Simulation summary

## rhombohedral Co17Th2
LDA results
density of states within about 0.4 eV of the Fermi level: 1.385 states/eV per atom
spin polarisation near the Fermi level: -47.25 %
largest spin moment on one atom: 1.483 μB

## titanium vanadium niobium oxide (TiV2NbO8) (space group Immm), strained +2.25% in shear between [100] and [001]
RPBE results
density of states within about 0.4 eV of the Fermi level: 0.444 states/eV per atom
spin polarisation near the Fermi level: 92.17 %
largest spin moment on one atom: 1.315 μB